Task: estimate the DFT (PBEsol) result for HfTi3Cr2Ir2 (I4mm).
Answer: atomic volume 14.5 Å³ per atom